Relaxed structures from a DFT study of Ni on Mg's site in MgO (Fm-3m)

They can include metastable forms and reference structures, such as a clean host or a free molecule. Learned potentials proposed many of the starting structures, and made any amorphous part.

A periodic cell (Mg79NiO80, charge -1, net moment 1 μB), relaxed in DD-r2SCAN (33.3% exact exchange):
160
Lattice="4.1658 8.3316 -8.3316 8.3316 8.3316 4.1658 8.3316 -8.3316 4.1658" pbc="T T T"
Mg 4.165 6.273 -6.274
Mg 6.21 8.332 -6.265
O 6.245 6.246 -6.247
O 8.332 8.332 -6.243
Ni 12.497 0.001 -4.165
O 8.329 2.087 -4.166
Mg 10.451 2.068 -4.165
O 2.082 4.166 -4.165
Mg 4.164 4.166 -4.166
O 6.249 4.164 -4.164
Mg 8.334 4.163 -4.167
O 10.402 4.185 -4.166
O 8.326 6.25 -4.167
Mg 6.241 6.251 -4.168
Mg 10.407 6.252 -4.167
Mg 8.322 8.332 -4.17
O 10.412 8.332 -4.165
O 8.326 10.414 -4.167
Mg 10.407 10.412 -4.167
O 10.402 12.479 -4.166
O 4.165 6.235 -4.148
O 6.257 8.332 -4.149
Mg 6.248 0 -2.082
O 8.328 0 -2.079
Mg 10.451 0 -2.099
O 2.079 2.085 -2.083
Mg 4.157 2.078 -2.077
O 6.248 2.082 -2.082
Mg 8.339 2.078 -2.088
O 10.417 2.085 -2.082
Mg 12.497 2.059 -2.109
O 14.577 2.086 -2.081
O 4.165 4.162 -2.08
Mg 6.248 4.163 -2.082
O 8.331 4.162 -2.085
Mg 10.42 4.164 -2.086
O 12.497 4.185 -2.069
Mg 14.575 4.166 -2.085
O 6.248 6.245 -2.082
Mg 8.33 6.243 -2.086
O 10.414 6.252 -2.085
Mg 12.496 6.252 -2.076
O 14.581 6.253 -2.081
Mg 16.671 6.252 -2.077
Mg 6.248 8.332 -2.082
O 8.333 8.332 -2.089
Mg 10.416 8.332 -2.084
O 12.5 8.332 -2.083
Mg 14.584 8.332 -2.081
Mg 8.33 10.421 -2.086
O 10.414 10.412 -2.085
Mg 12.496 10.411 -2.076
O 14.581 10.41 -2.081
Mg 16.671 10.411 -2.077
Mg 10.42 12.499 -2.086
O 12.497 12.478 -2.069
Mg 14.575 12.498 -2.085
O 12.496 0 -1.944
Mg 6.247 -2.083 -0.001
O 8.331 -2.08 -0.004
Mg 10.42 -2.08 -0.002
O 2.139 0 0.001
Mg 4.162 0 0.001
O 6.248 0 0.001
Mg 8.335 0 -0.006
O 10.402 0 0.017
Mg 12.496 0 0.03
Mg 2.045 2.068 0.001
O 4.167 2.087 0.001
Mg 6.247 2.084 -0.001
O 8.331 2.08 -0.004
Mg 10.42 2.08 -0.002
O 12.496 2.097 0.017
Mg 14.572 2.081 -0.002
Mg 4.162 4.163 0.003
O 6.247 4.164 0
Mg 8.332 4.166 0.001
O 10.414 4.166 0.001
Mg 12.495 4.166 0
O 14.581 4.168 0.002
Mg 16.665 4.169 -0.002
O 8.331 6.235 -0.016
Mg 14.581 6.248 0.002
O 16.66 6.244 0
Mg 6.255 6.251 0.003
Mg 10.407 6.252 0.003
O 12.497 6.251 0.005
Mg 18.783 6.264 0
Mg 8.332 8.332 -0.028
O 10.426 8.332 -0.015
Mg 12.492 8.332 0.007
O 14.58 8.332 0.001
Mg 16.665 8.332 0
O 18.688 8.332 0
Mg 10.407 10.412 0.003
O 12.497 10.412 0.005
Mg 14.581 10.415 0.002
O 8.331 8.332 1.945
O 4.165 -4.166 2.084
Mg 6.253 -4.166 2.086
Mg 10.408 -4.167 2.087
O 8.33 -4.146 2.07
Mg 4.157 -2.079 2.079
O 6.246 -2.078 2.082
Mg 8.331 -2.08 2.077
O 10.414 -2.08 2.086
Mg 12.498 -2.089 2.087
Mg 6.244 0 2.082
O 8.327 0 2.085
Mg 10.412 0 2.085
O 12.495 0 2.09
Mg 4.157 2.08 2.079
O 6.246 2.078 2.082
Mg 8.331 2.08 2.077
O 10.414 2.08 2.086
Mg 12.498 2.089 2.087
O 14.58 2.087 2.083
O 8.33 4.147 2.07
O 4.165 4.166 2.083
Mg 6.253 4.166 2.086
Mg 10.408 4.167 2.087
O 12.496 4.17 2.086
Mg 14.58 4.168 2.083
O 16.663 4.17 2.081
O 6.251 6.246 2.082
O 10.411 6.247 2.083
O 14.58 6.25 2.083
O 18.748 6.247 2.084
Mg 8.331 6.273 2.11
Mg 12.489 6.253 2.089
Mg 16.67 6.253 2.078
Mg 10.377 8.332 2.101
O 12.499 8.332 2.08
O 16.663 2.097 4.15
O 8.331 -6.104 4.166
Mg 8.331 -4.133 4.166
O 10.426 -4.147 4.167
O 8.331 -2.072 4.166
Mg 10.42 -2.08 4.168
O 12.501 -2.082 4.168
Mg 8.331 0 4.166
O 10.415 0 4.167
Mg 12.506 0 4.171
O 14.571 0 4.15
O 8.331 2.072 4.166
Mg 10.42 2.08 4.168
O 12.501 2.082 4.168
Mg 14.587 2.081 4.169
Mg 8.331 4.133 4.166
O 10.426 4.147 4.167
Mg 12.494 4.169 4.169
O 14.578 4.168 4.165
Mg 16.664 4.166 4.167
O 8.331 6.105 4.166
O 12.499 6.244 4.167
Mg 10.376 6.264 4.167
O 12.496 0 6.244
O 14.582 2.086 6.248
Mg 14.617 0 6.266
Mg 16.662 2.059 6.276

A periodic cell (Mg79NiO80, charge +1, net moment 1 μB), relaxed in r2SCAN:
160
Lattice="4.2038 8.4076 -8.4076 8.4076 8.4076 4.2038 8.4076 -8.4076 4.2038" pbc="T T T"
O 8.406 4.204 -6.305
Mg 4.203 6.319 -6.28
O 6.298 6.313 -6.309
Mg 8.404 6.306 -6.302
Mg 6.292 8.408 -6.281
Mg 8.404 10.51 -6.302
Ni 12.61 0 -4.203
O 12.61 1.961 -4.203
O 8.421 2.083 -4.204
Mg 10.505 2.104 -4.203
Mg 4.201 4.204 -4.2
O 6.305 4.2 -4.204
Mg 8.407 4.201 -4.204
O 10.527 4.187 -4.205
Mg 12.61 4.247 -4.203
O 4.203 6.306 -4.196
Mg 6.306 6.303 -4.197
O 8.408 6.302 -4.207
Mg 10.506 6.309 -4.205
O 12.61 6.31 -4.203
O 6.303 8.408 -4.199
Mg 8.405 8.408 -4.203
O 10.504 8.408 -4.209
Mg 12.61 8.408 -4.203
O 8.408 10.513 -4.207
Mg 10.506 10.506 -4.205
O 12.61 10.505 -4.203
O 10.527 12.628 -4.205
Mg 12.61 12.568 -4.203
O 12.61 14.855 -4.203
Mg 6.304 0 -2.101
O 8.425 0 -2.118
Mg 10.522 0 -2.077
O 12.611 0 -2.078
O 2.093 2.094 -2.096
Mg 4.198 2.101 -2.103
O 6.304 2.097 -2.101
Mg 8.41 2.101 -2.099
O 10.516 2.094 -2.105
Mg 12.611 2.089 -2.076
O 14.705 2.095 -2.105
O 4.199 4.198 -2.095
Mg 6.304 4.201 -2.101
O 8.409 4.198 -2.107
Mg 10.509 4.2 -2.1
O 12.61 4.186 -2.118
Mg 14.711 4.202 -2.098
O 16.814 4.204 -2.101
O 6.304 6.302 -2.101
Mg 8.407 6.302 -2.107
O 10.51 6.301 -2.106
Mg 12.609 6.309 -2.1
O 14.712 6.305 -2.1
O 8.407 8.408 -2.109
Mg 10.509 8.408 -2.108
O 12.608 8.408 -2.102
Mg 14.707 8.408 -2.103
O 16.83 8.408 -2.083
Mg 8.407 10.514 -2.107
O 10.51 10.514 -2.106
Mg 12.609 10.506 -2.1
O 14.712 10.511 -2.1
Mg 10.509 12.615 -2.1
O 12.61 12.629 -2.118
Mg 14.711 12.614 -2.098
O 10.508 -4.204 0.001
Mg 6.31 -2.104 0.001
O 8.41 -2.103 0.002
Mg 10.508 -2.104 0.008
O 1.962 0 0.001
Mg 4.246 0 0.001
O 6.314 0 -0.002
Mg 8.412 0 0.004
O 10.511 0 0.008
Mg 12.61 0 0.032
Mg 2.104 2.104 0.002
O 4.188 2.083 0.002
Mg 6.31 2.104 0.001
O 8.41 2.103 0.002
Mg 10.508 2.104 0.008
O 12.61 2.102 0.008
Mg 14.713 2.105 0.007
Mg 4.202 4.201 0.002
O 6.304 4.2 0.002
Mg 8.407 4.204 -0.002
O 10.508 4.204 0.001
Mg 12.609 4.203 0.004
O 14.712 4.208 0
Mg 16.815 4.206 0
Mg 6.303 6.303 -0.005
O 8.406 6.306 -0.006
Mg 10.508 6.304 -0.007
O 12.607 6.304 0
Mg 14.706 6.304 0.001
O 16.828 6.325 0
Mg 18.913 6.303 0
Mg 8.406 8.408 -0.031
O 10.505 8.408 -0.006
Mg 12.604 8.408 -0.002
O 14.703 8.408 0.004
Mg 16.771 8.408 0
O 19.054 8.408 0.001
Mg 10.508 10.512 -0.007
O 12.607 10.511 0
Mg 14.706 10.512 0.001
Mg 6.305 -4.206 2.1
O 8.406 -4.221 2.12
Mg 10.507 -4.208 2.102
O 6.304 -2.103 2.102
Mg 8.408 -2.098 2.102
O 10.507 -2.106 2.108
Mg 12.61 -2.106 2.108
O 4.187 0 2.085
Mg 6.31 0 2.105
O 8.408 0 2.104
Mg 10.508 0 2.11
O 12.61 0 2.11
Mg 14.712 0 2.103
O 6.304 2.103 2.102
Mg 8.408 2.099 2.102
O 10.507 2.107 2.108
Mg 12.61 2.106 2.108
O 14.712 2.106 2.103
Mg 6.305 4.206 2.1
O 8.406 4.221 2.12
Mg 10.507 4.208 2.102
O 12.607 4.21 2.108
Mg 14.712 4.207 2.103
O 16.817 4.21 2.097
O 6.311 6.313 2.107
Mg 8.406 6.319 2.078
O 10.5 6.314 2.107
Mg 12.606 6.307 2.101
O 14.712 6.311 2.103
Mg 16.818 6.307 2.105
O 18.924 6.314 2.098
O 8.406 8.408 2.08
Mg 10.494 8.408 2.079
O 12.592 8.408 2.12
O 10.49 -4.221 4.207
Mg 10.511 -2.098 4.206
O 12.609 -2.105 4.209
O 10.512 0 4.21
Mg 12.611 0 4.205
O 14.713 0 4.2
Mg 10.511 2.098 4.206
O 12.609 2.106 4.209
Mg 14.711 2.105 4.199
O 16.814 2.102 4.198
O 10.49 4.221 4.207
Mg 12.609 4.206 4.206
O 14.712 4.208 4.206
Mg 16.815 4.203 4.202
Mg 10.511 6.303 4.205
O 12.596 6.325 4.206
Mg 12.612 -2.102 6.304
Mg 14.725 0 6.283
Mg 12.612 2.102 6.304
O 14.719 2.095 6.311
Mg 16.814 2.089 6.282

A periodic cell (Mg79NiO80, net moment 2 μB), relaxed in r2SCAN:
160
Lattice="4.2038 8.4076 -8.4076 8.4076 8.4076 4.2038 8.4076 -8.4076 4.2038" pbc="T T T"
Mg 4.203 6.312 -6.311
O 6.303 6.308 -6.307
Mg 6.299 8.408 -6.312
O 8.407 2.101 -4.203
Mg 10.515 2.096 -4.203
O 2.101 4.204 -4.203
Mg 4.203 4.205 -4.204
O 6.305 4.204 -4.204
Mg 8.408 4.203 -4.204
O 10.51 4.204 -4.203
O 4.203 6.307 -4.203
Mg 6.304 6.306 -4.205
O 8.406 6.306 -4.204
Mg 10.508 6.306 -4.204
O 6.304 8.408 -4.204
Mg 8.405 8.408 -4.205
O 10.508 8.408 -4.204
O 8.406 10.51 -4.204
Mg 10.508 10.509 -4.204
O 10.51 12.612 -4.203
Mg 6.305 0 -2.101
O 8.408 0 -2.103
Mg 10.515 0 -2.108
O 12.611 0 -2.093
O 2.099 2.1 -2.099
Mg 4.202 2.101 -2.1
O 6.305 2.102 -2.101
Mg 8.408 2.101 -2.102
O 10.511 2.1 -2.103
Mg 12.611 2.096 -2.108
O 14.711 2.1 -2.104
O 4.203 4.203 -2.101
Mg 6.305 4.204 -2.101
O 8.407 4.203 -2.102
Mg 10.51 4.203 -2.102
O 12.611 4.204 -2.102
Mg 14.712 4.203 -2.102
O 6.305 6.306 -2.101
Mg 8.407 6.305 -2.103
O 10.508 6.306 -2.102
Mg 12.61 6.306 -2.1
O 14.712 6.306 -2.101
Mg 16.815 6.306 -2.1
Mg 6.305 8.408 -2.101
O 8.407 8.408 -2.103
Mg 10.509 8.408 -2.102
O 12.61 8.408 -2.101
Mg 14.712 8.408 -2.101
O 16.815 8.408 -2.1
Mg 8.407 10.511 -2.103
O 10.508 10.509 -2.102
Mg 12.61 10.509 -2.1
O 14.712 10.509 -2.101
Mg 16.816 10.509 -2.1
Mg 10.51 12.612 -2.102
O 12.611 12.612 -2.102
Mg 14.712 12.612 -2.102
Mg 6.306 -2.103 0
O 8.408 -2.102 0
Mg 10.51 -2.101 0
Ni -0.001 0 0.001
O 2.11 0 0.001
Mg 4.212 0 0.001
O 6.307 0 0
Mg 8.409 0 -0.001
O 10.51 0 0
Mg 12.611 0 0.009
Mg 2.095 2.096 0.001
O 4.203 2.101 0.001
Mg 6.306 2.103 0
O 8.408 2.102 0
Mg 10.51 2.101 0
O 12.611 2.101 0
Mg 14.712 2.101 -0.001
Mg 4.202 4.203 0.001
O 6.305 4.204 0.001
Mg 8.408 4.205 0.001
O 10.509 4.204 0.001
Mg 12.61 4.203 0
O 14.712 4.203 0
Mg 16.815 4.205 0
Mg 6.306 6.306 0.002
O 8.407 6.307 0.001
Mg 10.508 6.306 0.001
O 12.61 6.306 0.001
Mg 14.711 6.305 0.001
O 16.815 6.307 0
Mg 18.923 6.312 0.001
Mg 8.407 8.408 -0.008
O 10.507 8.408 0.001
Mg 12.609 8.408 0.002
O 14.711 8.408 0.001
Mg 16.806 8.408 0.001
O 18.908 8.408 0.001
Mg 10.508 10.509 0.001
O 12.61 10.51 0.001
Mg 14.711 10.511 0.001
O 4.203 -4.204 2.102
Mg 6.306 -4.205 2.103
O 8.407 -4.204 2.104
Mg 10.508 -4.205 2.103
Mg 4.202 -2.101 2.101
O 6.305 -2.102 2.102
Mg 8.408 -2.101 2.101
O 10.509 -2.102 2.103
Mg 12.611 -2.103 2.104
O 4.203 0 2.101
Mg 6.306 0 2.102
O 8.408 0 2.102
Mg 10.509 0 2.103
O 12.611 0 2.105
Mg 4.202 2.101 2.101
O 6.305 2.102 2.102
Mg 8.408 2.101 2.101
O 10.509 2.102 2.103
Mg 12.611 2.103 2.104
O 14.713 2.102 2.102
O 4.203 4.204 2.102
Mg 6.306 4.205 2.103
O 8.407 4.204 2.103
Mg 10.508 4.205 2.103
O 12.61 4.204 2.103
Mg 14.713 4.204 2.102
O 16.815 4.204 2.102
O 6.307 6.308 2.105
Mg 8.407 6.312 2.109
O 10.507 6.308 2.105
Mg 12.609 6.306 2.103
O 14.713 6.306 2.102
Mg 16.816 6.306 2.101
O 18.919 6.308 2.1
O 8.407 8.408 2.094
Mg 10.502 8.408 2.109
O 12.61 8.408 2.104
O 8.407 -6.297 4.204
Mg 8.407 -4.195 4.204
O 10.508 -4.204 4.205
O 8.407 -2.1 4.204
Mg 10.51 -2.101 4.205
O 12.611 -2.102 4.206
Mg 8.407 0 4.204
O 10.509 0 4.205
Mg 12.612 0 4.206
O 14.714 0 4.205
O 8.407 2.1 4.204
Mg 10.51 2.101 4.205
O 12.611 2.102 4.205
Mg 14.714 2.101 4.206
O 16.815 2.101 4.205
Mg 8.407 4.195 4.204
O 10.508 4.204 4.205
Mg 12.61 4.205 4.205
O 14.713 4.203 4.205
Mg 16.815 4.203 4.205
O 8.407 6.297 4.204
Mg 10.503 6.312 4.204
O 12.611 6.307 4.204
Mg 14.719 0 6.313
O 14.715 2.1 6.308
Mg 16.815 2.096 6.313

A periodic cell (Mg79NiO80, charge -1, net moment 1 μB), relaxed in r2SCAN:
160
Lattice="4.2038 8.4076 -8.4076 8.4076 8.4076 4.2038 8.4076 -8.4076 4.2038" pbc="T T T"
O 8.406 4.204 -6.305
Mg 4.203 6.33 -6.335
O 6.301 6.303 -6.304
Mg 6.263 8.408 -6.323
O 8.405 8.408 -6.301
Ni 12.61 0 -4.203
O 8.406 2.105 -4.203
Mg 10.55 2.087 -4.203
O 12.61 2.256 -4.203
Mg 4.201 4.204 -4.204
O 6.306 4.201 -4.202
Mg 8.41 4.201 -4.205
O 10.496 4.225 -4.204
Mg 12.61 4.242 -4.203
O 4.202 6.292 -4.187
Mg 6.297 6.308 -4.206
O 8.401 6.307 -4.204
Mg 10.501 6.31 -4.205
O 12.61 6.319 -4.203
O 6.312 8.408 -4.187
Mg 8.396 8.408 -4.208
O 10.506 8.408 -4.203
Mg 12.61 8.408 -4.203
O 8.401 10.508 -4.204
Mg 10.5 10.506 -4.205
O 12.61 10.497 -4.203
O 10.496 12.59 -4.204
Mg 12.61 12.574 -4.203
O 12.61 14.559 -4.203
Mg 6.304 0 -2.101
O 8.405 0 -2.099
Mg 10.549 0 -2.12
O 2.097 2.104 -2.101
Mg 4.194 2.097 -2.095
O 6.304 2.101 -2.101
Mg 8.415 2.097 -2.107
O 10.512 2.104 -2.101
Mg 12.61 2.077 -2.131
O 14.709 2.105 -2.1
O 4.202 4.2 -2.099
Mg 6.304 4.201 -2.101
O 8.407 4.2 -2.103
Mg 10.514 4.203 -2.105
O 12.611 4.226 -2.086
Mg 14.707 4.205 -2.104
O 16.814 4.204 -2.101
O 6.304 6.302 -2.101
Mg 8.405 6.3 -2.104
O 10.507 6.309 -2.103
Mg 12.61 6.31 -2.093
O 14.714 6.311 -2.098
Mg 16.823 6.309 -2.095
O 8.408 8.408 -2.107
Mg 10.509 8.408 -2.102
O 12.613 8.408 -2.101
Mg 14.717 8.408 -2.099
Mg 8.405 10.516 -2.104
O 10.507 10.506 -2.103
Mg 12.61 10.505 -2.093
O 14.714 10.504 -2.098
Mg 16.823 10.506 -2.095
Mg 10.514 12.612 -2.105
O 12.611 12.59 -2.086
Mg 14.707 12.611 -2.104
O 12.61 0 -1.965
O 10.508 -4.204 0.001
Mg 6.303 -2.102 -0.001
O 8.407 -2.098 -0.004
Mg 10.515 -2.099 -0.002
O 2.148 0 0.001
Mg 4.198 0 0.001
O 6.304 0 0
Mg 8.412 0 -0.007
O 10.497 0 0.016
Mg 12.609 0 0.029
Mg 2.058 2.087 0.001
O 4.203 2.105 0.002
Mg 6.303 2.102 -0.001
O 8.407 2.099 -0.004
Mg 10.515 2.099 -0.002
O 12.61 2.116 0.017
Mg 14.704 2.1 -0.002
Mg 4.199 4.201 0.003
O 6.303 4.201 0
Mg 8.408 4.204 0.002
O 10.508 4.204 0.001
Mg 12.608 4.204 0
O 14.714 4.206 0.002
Mg 16.817 4.207 -0.001
Mg 6.312 6.307 0.004
O 8.406 6.292 -0.015
Mg 10.501 6.309 0.004
O 12.61 6.309 0.006
Mg 14.714 6.306 0.003
O 16.814 6.302 0
Mg 18.958 6.321 0.001
Mg 8.407 8.408 -0.027
O 10.519 8.408 -0.014
Mg 12.605 8.408 0.009
O 14.712 8.408 0.002
Mg 16.818 8.408 0.001
O 18.868 8.408 0.001
Mg 10.501 10.507 0.004
O 12.61 10.506 0.006
Mg 14.714 10.51 0.003
O 8.406 8.408 1.967
Mg 6.309 -4.203 2.106
O 8.406 -4.182 2.089
Mg 10.502 -4.204 2.107
Mg 4.193 -2.098 2.098
O 6.302 -2.096 2.101
Mg 8.407 -2.098 2.096
O 10.509 -2.098 2.105
Mg 12.611 -2.108 2.106
Mg 6.3 0 2.101
O 8.403 0 2.104
Mg 10.507 0 2.104
O 12.608 0 2.11
Mg 14.712 0 2.103
Mg 4.193 2.099 2.098
O 6.302 2.097 2.101
Mg 8.407 2.098 2.096
O 10.509 2.099 2.105
Mg 12.611 2.108 2.106
O 14.712 2.106 2.103
Mg 6.309 4.203 2.106
O 8.406 4.182 2.089
Mg 10.502 4.205 2.107
O 12.61 4.208 2.105
Mg 14.712 4.207 2.103
O 16.814 4.208 2.101
O 6.308 6.303 2.102
Mg 8.406 6.33 2.133
O 10.505 6.304 2.103
Mg 12.601 6.311 2.109
O 14.712 6.307 2.103
Mg 16.823 6.311 2.097
O 18.919 6.304 2.103
Mg 10.468 8.408 2.122
O 12.611 8.408 2.101
O 10.521 -4.183 4.206
Mg 10.516 -2.098 4.207
O 12.615 -2.1 4.207
O 10.511 0 4.205
Mg 12.62 0 4.21
O 14.704 0 4.189
Mg 10.516 2.098 4.207
O 12.615 2.101 4.207
Mg 14.72 2.1 4.208
O 16.814 2.116 4.189
O 10.521 4.183 4.206
Mg 12.607 4.207 4.207
O 14.71 4.206 4.204
Mg 16.815 4.204 4.206
Mg 10.466 6.321 4.205
O 12.61 6.302 4.206
O 12.611 0 6.303
Mg 14.753 0 6.325
O 14.715 2.105 6.306
Mg 16.814 2.077 6.337
